Simulation summary

Crystal; Symmetry; System; Method; Remark; Result
Cu2Sb; P4/nmm; r2SCAN structure; r2SCAN; -; "product ρλ of resistivity and mean free path (constant mean free path, along a) 10.7 ×10⁻¹⁶ Ω m²; product ρλ of resistivity and mean free path (constant mean free path, along c) 14.3 ×10⁻¹⁶ Ω m²; product ρλ of resistivity and mean free path (constant mean free path, from the conductivity's mean over directions) 11.7 ×10⁻¹⁶ Ω m²"
Mg–Lu pair (neutral atoms, isolated); -; lowest electronic state found, positive if the Lu end is positive; scalar-relativistic r2SCAN; -; "dipole moment (0.6 Å apart) -0.34 D; dipole moment (0.7 Å apart) 0.88 D; dipole moment (0.8 Å apart) 1.09 D; dipole moment (0.9 Å apart) 2.66 D; dipole moment (1 Å apart) 2.99 D; dipole moment (1.1 Å apart) 3.15 D"
amorphous In-Zn-O with In:Zn = 1:1; -; "O atom (neighbours Zn at 2.04 Å (which has 5 O), In at 2.06 Å (5 O), Zn at 2.15 Å (5 O), In at 2.21 Å (5 O); 2.55 Å from the defect) at interstitial H (charge -1; as H on metal; nearest metals In at 1.8 Å, Zn at 1.9 Å, In at 2.5 Å, In at 2.8 Å and Zn at 2.8 Å)"; HSE06 on r2SCAN geometries; "such values missed their lab check; a learned potential made the glass; usually not the lowest form at this charge; the sign means little, as η is near 1"; "quadrupole coupling C_Q of ¹⁷O 2.55 MHz; field-gradient asymmetry η 0.90"
sodium interstitial in amorphous CaMgSi₂O₆; -; charge +1, Fermi level at mid-gap, mean over cells' lowest sites; r2SCAN; "not checked against measurements; a learned potential made the glass"; "solution energy (against bulk Na) -1.86 eV; solution energy (against a free Na atom) -2.93 eV"
an O vacancy in amorphous InGaZnO4 of low density (4.75 g/cm³); -; 168-atom sample no. 4; HSE06 (relaxed in HSE06) + transition-state theory with r2SCAN prefactors; "a learned potential made the glass; not checked against measurements; corrected for the glass's own relaxation"; "activation energy of the defect's diffusivity (charge +2, 100 to 400 °C) 1.47 eV; log10 of the diffusivity's Arrhenius prefactor in cm²/s (charge +2, 100 to 400 °C) -1.2"
one Mg atom on free-standing graphene with a divacancy whose 4 rim atoms are alternately substituted by N and O; -; -; RPBE on r2SCAN+rVV10 geometries; the same calculation in r2SCAN+rVV10 missed its lab check; "binding energy (at its deepest site, against the free atom, positive if bound) 2.15 eV; energy relative to an adatom on the pristine sheet (at its deepest site) -2.20 eV"
an isolated pair of neutral Cu and Sr atoms; -; lowest electronic state found, relative to the separate atoms; scalar-relativistic LDA; not checked against measurements; "interaction energy (1.2 Å apart) 44.47 eV; interaction energy (1.3 Å apart) 28.06 eV; interaction energy (1.4 Å apart) 17.61 eV; interaction energy (1.5 Å apart) 10.99 eV; interaction energy (1.6 Å apart) 6.686 eV; interaction energy (1.8 Å apart) 1.974 eV"
process HfCl(g) + e⁻ → Hf⁺(g) + Cl(g) + 2e⁻; -; -; ωB97M-V//ωB97X-D3(BJ); "not checked against measurements; includes a large, rough spin-orbit shift; spin-contaminated; an atom's spin-orbit lowering may be too small"; thermochemical threshold energy at 0 K 11.53 eV
decomposition of surface-bound BCl₃ to surface-bound BCl₂ and chlorine adatom on Ni(111); -; -; RPBE//rev-vdW-DF2; -; energy of the transition state relative to the gas-phase reactant 0.26 eV
amorphous phase of In-Ga-Zn-O with 2:1:3 cation stoichiometry; -; "O atom (neighbours In at 2.05 Å (which has 3 O), In at 2.14 Å (5 O), In at 2.18 Å (6 O); 3.24 Å from the defect) at an O vacancy (charge +1; the missing O was bonded to 2 In and 2 Zn; nearest metals In at 1.9 Å, Zn at 2.1 Å, In at 2.4 Å, Zn at 2.5 Å and Zn at 3.5 Å)"; HSE06 on r2SCAN geometries; "not checked against measurements; a learned potential made the glass; this form is never the stable one in HSE06"; "isotropic ¹⁷O hyperfine coupling -38.8 MHz; principal ¹⁷O hyperfine value (smallest in size) -27.5 MHz; principal ¹⁷O hyperfine value (middle in size) -27.8 MHz; principal ¹⁷O hyperfine value (largest in size) -61.1 MHz"
silicon; Fd-3m; in shear on (110) along [1-10], other stresses relaxed; HSE06 on r2SCAN geometries; "the same calculation in r2SCAN missed its lab check; a rough estimate, from a coarse k-mesh"; ideal shear strength (estimated at r2SCAN's peak strain) 10.3 GPa
α-cristobalite SiO₂(101) surface with 4.9 single silanol groups per nm²; -; "C atom (in C9H17N2O3Zr; bonded to H, 2 C and Zr; one of 5 alike) of the adsorbed product of the step O-Zr(C5H5)(NMe2)2* + O3 → O-Zr(C5H5)(NMe2)(NMeCH2-OOOH)* (earlier: ZrCp(NMe2)3 binds at O-H and loses NMe2 as HNMe2), coverage 0.61 per nm²"; HSE06 ΔSCF on r2SCAN+rVV10 geometries; "its lab check passed, but had no case like this; the product may have lower forms"; core-level C 1s binding energy (from the vacuum level of the adsorbate-free surface, calibrated to one measured line) 290.59 eV
single oxygen vacancy flanked by 2 N that substitute for 2 O, near the interface of amorphous Al₂O₃ on amorphous InGaZn₄O₇; -; 0.2 Å into the amorphous Al2O3 from interface 1; TASK; "one site in one model; one charge is only metastable; includes a wider rearrangement of the stack; the same calculation in HSE06 missed its lab check"; transition level above valence band of amorphous InGaZn4O7 (0/-1) 3.39 eV
zincblende gallium phosphide; F-43m; copper substituting for gallium, in its lowest form at each charge; r2SCAN; not checked against measurements; "relaxation volume (charge -1, Fermi level at the valence band top) -5.8 Å³; relaxation volume (charge -1, Fermi level at the conduction band bottom) -2.8 Å³; slope of the formation energy with tensile biaxial strain in the (001) plane (charge -1, Fermi level at the valence band top, minimum over orientations) -24 meV/%; slope of the formation energy with tensile biaxial strain in the (001) plane (charge -1, Fermi level at the valence band top, maximum over orientations) 67 meV/%; slope of the formation energy with tensile strain under uniaxial stress along [110] (charge -1, Fermi level at the valence band top, minimum over orientations) -12 meV/%; slope of the formation energy with tensile strain under uniaxial stress along [110] (charge -1, Fermi level at the valence band top, maximum over orientations) 33 meV/%"
dissociative electron attachment to gas-phase GeH₂I yielding H⁻ and GeHI; -; -; r2SCAN-D4//ωB97X-D3(BJ); not checked against measurements; thermochemical threshold energy at 0 K 1.38 eV
monoclinic HfO2; P21/c; Te on O's site, on the O site with 4 Hf neighbours at a mean 2.20 Å, net spin 1 μB at charge +5 and 0 μB at charge +4, in a metastable form at charge +5; HISS; "it has rearranged away from the named sites; one charge is never the lowest (negative U); an unsure charge correction"; "mass-weighted displacement ΔQ between the charge states (+5/+4) 3.68 amu^½ Å; largest displacement of an atom between the charge states (+5/+4) 0.21 Å"
the intermediate in the aqueous cleavage of the Si-O bond of Si(OSiH3)2(CH3)-OSiH3 (a cluster model of a low-k organosilicate) by water (helped by NH4⁺); -; "3 further explicit waters, etchant at 1 mol/L, associative path; at this point: adduct"; B3LYP-D4/C-PCM; -; Si-O distance (bond to the leaving group) 1.881 Å
zirconium monosilicide; Cmcm; -; PBEsol + defect scattering theory; "not checked against measurements; this defect holds the excess only below a site fraction of about 3e-15 at 400 °C"; residual resistivity per at.% of excess Si (dilute limit, with Zr vacancy as the compensating defect) 105 μΩ cm
bare Cu(111); -; "RuO4 adsorbed on a full inhibitor layer of benzotriazole (bound by benzotriazole → C6H4N3* + ½ H2; 4.7 per nm²), less one molecule per cell,, 1.48 nm² cell"; rev-vdW-DF2//r2SCAN+rVV10; "not checked against measurements; it binds more strongly between the inhibitors; the adsorbed precursor is ionized, so this holds only at about one per cell"; molecular adsorption energy (negative if bound) -0.53 eV
O-precovered Ru(0001) (0.25 ML, hcp sites, 2×2); -; "Cr atom (in C5CrO5; bonded to 5 C, and to 3 Ru of the surface) of reacted Cr(CO)6 (split into C5CrO5 (on Ru) and CO (on Ru)), coverage 0.99 per nm²"; r2SCAN ΔSCF on r2SCAN+rVV10 geometries; "not checked against measurements; other products may be lower; less sure for a transition metal in a compound"; "core-level Cr 2p3/2 binding-energy shift (relative to Cr bonded to 6 C in gaseous Cr(CO)6, after adding the adsorbate-free surface's work function) -2.42 eV; initial-state part of the Cr 2p3/2 shift (relative to Cr bonded to 6 C in gaseous Cr(CO)6, after adding the adsorbate-free surface's work function) 0.22 eV; final-state (screening) part of the Cr 2p3/2 shift (relative to Cr bonded to 6 C in gaseous Cr(CO)6, after adding the adsorbate-free surface's work function) -2.64 eV"
B₂H₆ on AlN(0001) with the top Al atoms 75% NH₂- and 25% NH₃-covered; -; coverage 1.00 per nm², intact; r2SCAN+rVV10; the slab has an unscreened polarization field; "shortest nonbonded distance from adsorbate H to surface H 2.06 Å; largest change in B-H bond length on adsorption 0.010 Å"
surface reaction CoCl₂(ads) + H(ads) → CoCl(ads) + HCl(ads) on Al/Co-terminated CoAl(110); -; -; rev-vdW-DF2; the program warned about an electronic state; "Co-Cl distance in the transition state (breaking bond) 3.81 Å; Cl-H distance in the transition state (forming bond) 1.30 Å; magnitude of the transition state's imaginary frequency (rigid slab) 37 cm-1; net Bader charge on the adsorbate in the transition state -0.89 e; zero-point correction to the forward barrier 0.00 eV"
[As(C₆H₄O₂)(OH)₄]⁻(aq); -; "octahedral, singlet, ligand bound by 2 phenolic O; ligand, in any protonation state: catecholate"; ωB97M-V/SMD//B3LYP-D4 with no outer waters; -; "intrinsic atomic orbital charge on As 2.07 e; intrinsic atomic orbital charge on the catecholate ligand -1.12 e; mean intrinsic atomic orbital charge per hydroxide ligand -0.49 e; intrinsic atomic orbital charge on the most positive H 0.402 e"
N-for-O substitution in the TiN(001)/a-HfO₂/TiN(001) stack; -; 8.6 Å from the electrode's outer plane at interface 1, in the amorphous HfO2, at a site bonded to 3 Hf, 8.6×10¹³ per cm²; r2SCAN; "one site in one model; not checked against measurements"; formation energy at the electrode's Fermi level (against N2 molecules and O2 molecules) 3.10 eV